Simulation summary

compound & symmetry & system & method & remark & Δρ$_0$/c in the dilute limit [μΩ cm per at.%] \\
\hline
platinum dialuminide & Fm-3m & off-center O on the Al site & RPBE + defect scattering theory & not checked against measurements; a host atom left its site as it relaxed; spin-orbit coupling would change it & 13.9 \\
Al$_2$La & Fd-3m & La-on-Al antisite & PBEsol + defect scattering theory & not checked against measurements & 54.0 \\